First-principles data

rev-vdW-DF2 gives the band of the bend of H bonded to Ge and Si (mixed with the bend of GeH bonded to two Si; the lower in wavenumber of 2 such; one mode per cell) at the reacting site after the step Cl* + H* → HCl(g) (with both atoms from the first of two neighbouring top atoms that aren't dimerised (SiH-Cl and GeH-H); each site atom also has an outer H) on otherwise H-covered Si(001)-2×1 (2.4 nm² cell) (remark: not checked against measurements; the product may have lower forms) a per-cell infrared absorption intensity for light polarized normal to the surface of 0.0 km/mol.
r2SCAN meta-GGA gives vacant O site near the boundary between non-crystalline SiO₂ and non-crystalline InGaZnO₄ (0.7 Å from interface 2 on the amorphous InGaZnO₄ side) (remark: one site in one model; shallow levels aren't counted; a lower structure may be missing) a thermodynamically stable charge state for all Fermi levels in the gap of amorphous InGaZnO₄ of 2 e.
r2SCAN + Boltzmann transport with a constant mean free path gives Hf2Cd (I4/mmm) (r2SCAN structure) (remark: this method missed its lab check; a component's sign depends on the scattering that is assumed) a normal Hall coefficient at 295 K (low field along a, negative for n-type conduction) of 8.99 ×10⁻¹⁰ m³/C, a low-field ordinary Hall coefficient R_H at 295 K for B ∥ c of -2.94 ×10⁻¹⁰ m³/C and a 295 K ordinary Hall coeff. (low field, avg. over directions, − for electrons, + for holes) of 5.01 ×10⁻¹⁰ m³/C.
r2SCAN+rVV10 gives ZnMe2 adsorbed on amorphous InGaZnO4 with 6.9 OH per nm² (intact molecule, surface coverage 0.86 nm^-2) (remark: one small patch, and a learned potential made the glass; the surface is metastable, as it has a lower form) a deformation energy of the substrate of 0.12 eV, an adsorbate contribution to the deformation energy of 0.20 eV, an interaction energy of the deformed adsorbate and surface of -1.34 eV and an E_c^nl contribution to E_ads of -0.36 eV.
one-shot HSE06 on r2SCAN+rVV10 orbitals and geometries gives a substrate-free ZrO₂ film 8 cation layers thick, cut parallel to the (100) plane of the tetragonal P42/nmc crystal (indexing cell: 3.6 × 3.6 × 5.2 Å, surface substitution: 3 O by 2 N, substitutions per face: 1 per 37 Å² cell) (remark: not checked against measurements; it may have no barrier to the lower form; only metastable; the k-mesh can miss a band edge) an average bulk-based EA of the two surfaces of 1.35 eV.
r2SCAN+rVV10 gives a free-standing (100) film of 5 cation layers cut from polar orthorhombic (Pca21) Hf0.5Zr0.5O2 (polar axis c, Hf and Zr in alternate planes, bare) (remark: not checked against measurements; the k-mesh can miss a band edge) a χ (bulk CBM, P⁺ surface) of 3.33 eV and an E_vac − E_CBM(bulk) at the negative polar face of 3.45 eV.
HSE06 on r2SCAN geometries gives a Zn atom (bonded to 4 O; to 5 O without the defect; 3.16 Å from the defect) at an O vacancy holding one H (charge +1; as H on metal; the missing O was bonded to 1 In and 2 Ga; nearest metals Ga at 1.9 Å, In at 2.0 Å, Ga at 2.9 Å, In at 3.1 Å and Zn at 3.3 Å) in a-In–Ga–Zn–O with cation ratio In:Ga:Zn = 1:2:1 (remark: such values missed their lab check; a learned potential made the glass; includes a lasting rearrangement of the glass) a ⁶⁷Zn C_Q of 35.5 MHz.
r2SCAN+rVV10 gives the reaction [C6H5S]* + HfCl4 → Cl* + [C6H5S]HfCl3 at a full inhibitor layer of benzenethiol (bound by PhSH + OH* → C6H5S* + H2O; 4.2 per nm²) on amorphous HfO2 with 6.7 OH per nm² (1.19 nm² cell) (remark: not checked against measurements; one patch of a glass that a learned potential made; other bonds change too) a ΔE_TS (vs. separated reactants) of 0.11 eV, an activation barrier relative to the adsorbed state of 0.69 eV and a reaction energy including product desorption, relative to the separated reactants of 0.17 eV.
optB88-vdW//r2SCAN+rVV10 predicts that the reaction W(CO)6 → W(CO)5* + CO on amorphous Al2O3 with 7.2 OH per nm² (1.11 nm² cell) (remark: r2SCAN+rVV10 missed its lab check on barriers; one patch of a glass that a learned potential made; other bonds change too; the slab has a lower form) has a ΔE_TS (vs. separated reactants) of 0.39 eV.
rev-vdW-DF2 on r2SCAN+rVV10 geometries predicts that Mo adatom on a free-standing 1T-TiS₂ monolayer with a nearest-neighbour S divacancy across the layer, one vacancy in the top and one in the bottom face (remark: not checked against measurements; the empty opening is metastable; a trap on the path costs more to leave; assumes that the spin changes freely) has a barrier to cross the sheet from its landing position of 1.25 eV.
transition-state theory on r2SCAN+rVV10 gives the reaction TiI4 → TiI3* + I* on bare TiN(100) (1.16 nm² cell, gas at 10 Pa) (remark: this method missed its lab check on sticking probabilities; the product can fall back, so it assumes a further step that takes 1 s) a log10(r_net / s⁻¹) per site at 150 °C, competing reactions neglected of -7.3, a log10(r_net / s⁻¹) per site at 250 °C, competing reactions neglected of -5.7, a log10(r_net / s⁻¹) per site at 350 °C, competing reactions neglected of -4.7 and a log10(r_net / s⁻¹) per site at 450 °C, competing reactions neglected of -3.9.
PBEsol ΔSCF on r2SCAN geometries predicts that a pair made of a vacancy on the O sublattice and a substitutional Ge impurity at the Si site in quartz (silica) (P3₂21, #154) (charge 0, atom: Si with 3 O at 1.60 to 1.62 Å and 1 Ge at 2.45 Å, 1.4 Å from the defect) (remark: such values missed their lab check; the frozen core may make Si's shifts 10 to 20% too large) has a ΔE_B(Si 2p) relative to the perfect crystal of -0.09 eV.
r2SCAN meta-GGA predicts that Cl migration by the interstitial mechanism in anatase TiO2 (I41/amd) (path: the lowest for long-range travel within one plane, charge -1) (remark: a rival form or path lies close; not checked against measurements) has a ΔP_min, lowest principal value of the transition-state elastic dipole tensor less the orientational average of the ground-state one (P > 0 for expansion) of -10.6 eV, a middle eigenvalue of ΔP = P_saddle − ⟨P_ground state⟩, with ⟨ ⟩ the average over orientations (positive for lattice expansion) of -4.5 eV and a max. principal value of the migration dipole tensor, transition state minus orientational average of the ground state (> 0 for expansion) of 3.4 eV.
CCSD(T)//ωB97X-D3(BJ) predicts that O⁻ production by DEA to gas-phase SOCl₂ with SCl₂ as the neutral fragment (remark: not checked against measurements) has a reaction threshold energy from thermochemistry at 0 K of 2.92 eV.
PBEsol on r2SCAN geometries predicts that Cu on Mo's site in Mo2N (I41/amd) (rich limits set by the pure elements or spontaneous vacancies, ignoring other compounds) (remark: not checked against measurements; the host's order may not be its lowest; the perfect host can distort, which makes this less sure; may not be converged with the cell's size) has a Cu impurity formation energy in the Mo-rich limit, referenced to bulk Cu of 0.46 eV and a Cu impurity formation energy in the N-rich limit, referenced to bulk Cu of 0.17 eV.
PBEsol on rescaled r2SCAN geometries gives Cl bound to the Ta vacancy in TaC (tantalum carbide) (Fm3̄m, #225) (Cl next to 5 Ta and 9 C, host C displaced off the lattice sites, including the vacancy's formation, Cl taken from HCl with release of H2, removed Ta referred to the pure element) (remark: not checked against measurements) a heat of solution without zero-point correction of 7.95 eV and a solution energy with zero-point vibrational energy (ZPVE) evaluated at the r2SCAN level of 7.96 eV.
HSE06 + transition-state theory with a kT/h prefactor gives a near-interfacial O vacancy in the Al₂O₃/In₀.₅Ga₀.₅As(001) heterostructure (As-terminated substrate) (1.0 Å into the amorphous Al2O3 from interface 1, the upper As-terminated (001) face of In0.5Ga0.5As against Al2O3, total charge +1, reaction: H in the O vacancy → the vacancy + H on a nearby anion) (remark: one path at one site in one model; more than one step, with one saddle converged; not checked against measurements) a common logarithm of the forward rate coefficient in s⁻¹, with zero-point correction, at 125 °C of -11.6, a common logarithm of the forward rate coefficient in s⁻¹, with zero-point correction, at 400 °C of -1.4, a log10(k_rev/s⁻¹) with zero-point energy correction at 125 °C of 8.2 and a log10(k_rev/s⁻¹) with zero-point energy correction at 400 °C of 10.3.
harmonic transition-state theory on rev-vdW-DF2 predicts that the reaction Co(Cp)* → Co* + (Cp)* on Si-terminated CoSi2(111) (remark: this method missed its lab check on barriers) has a log10 k_f(200 °C) in s⁻¹ of -2.0, a log10 k_f(300 °C) in s⁻¹ of 0.6, a log10 k_f(400 °C) in s⁻¹ of 2.4 and a log10(k_rev/s⁻¹) at 300 °C, per site at unit coverages of 10.4.
ωB97X-D3(BJ) gives the gas-phase protolysis Ni(CH2CHCH2)Cp + HCl → NiCpCl + CH3CHCH2 a Δ‡S at 298 K and 1 bar (triplet path, vs. separated reactants) of -99.7 J/(mol K) and a zero-point energy contribution to the activation enthalpy relative to the separated reactants on the triplet pathway of -1.5 kJ/mol.
r2SCAN-D4//ωB97X-D3(BJ) predicts that the gas-phase dissociative ionization e⁻ + Ru(allyl)(CO)2 → Ru(allyl)(CO)⁺ + CO + 2 e⁻ (remark: not checked against measurements) has a reaction threshold energy from thermochemistry at 0 K of 9.32 eV.
a mean-field microkinetic model on rev-vdW-DF2 (worse than guessing on published processes) gives two-step (AB) thermal ALD of Ir on single-crystal Ir(211), A = Ir(CH₂CHCH₂)(CO)₃, B = NH₃ (doses: 10 Pa for 2 s then 100 Pa for 10 s, with 5 s purges) (remark: this model missed its lab check; every site acts as a step edge in the model; the precursor already loosens a ligand as it lands; the model has no sink for the precursor's carbon, so any that stays limits growth; by-products leave only because the model's crowding weakens their binding; unlimited, CVD-like growth from an endless supply of gas, with solid C favoured) a net growth per cycle (GPC) of Ir at 300 °C of 57 atoms/nm² and a net growth per cycle (GPC) of Ir at 400 °C of 180 atoms/nm².
HSE06 + Boltzmann transport with a constant mean free path gives PtTl₂ (I4/mcm, #140) (DFT-r2SCAN optimised crystal structure) (remark: not checked against measurements) an orbital contribution to the transverse MR ratio (3-axis avg., B·λ = 100 T·nm) of 3.0 %, an orbital contribution to the transverse MR ratio (3-axis avg., B·λ = 1000 T·nm) of 74 %, an orbital magnetoresistance with field parallel to current (average of three axes, B times mean free path = 100 T nm) of 1.7 % and an orbital magnetoresistance with field parallel to current (average of three axes, B times mean free path = 1000 T nm) of 24 %.
scalar-relativistic LDA predicts that a single gas-phase pair of neutral Pd atoms (lowest-energy state found, separate α and β spatial orbitals) (remark: unlike r2SCAN's) has a net number of unpaired spins at a separation of 0.8 Å of 2 and a net number of unpaired spins at a separation of 1.4 Å of 0.00.
r2SCAN+rVV10//rev-vdW-DF2 predicts that the reaction AlCpCl* → AlCl* + (Cp)* on Al-terminated RuAl(100) (remark: the same calculation in rev-vdW-DF2 missed its lab check; no saddle, and the path may rise further) has a maximum energy along the proposed reaction path, relative to the adsorbed reactant of 0.69 eV.